1. SrHfRu2Ge2 (Pmn21), +1% uniaxial strain along [010]: DFT-PBE length of lattice vector a 4.421 angstrom, cell length b 7.479 angstrom, c-axis lattice parameter 7.116 angstrom, crystallographic density D_x 8.659 g/cm3, mean distance to the closest neighbouring atom 2.616 angstrom, shortest Ru–X distance (X in the first shell) 2.495 angstrom
2. ZrTi9Ge6 (Amm2, No. 38), -0.8% biaxial strain in the (010) plane: DFT-PBE density of states N(E) averaged over approximately E_F ± 0.4 eV 0.734 states/eV per atom, energy difference ΔE with respect to the unstrained lattice 1.695 meV per atom, ⟨σ_∥⟩ (tension positive) -2.064 GPa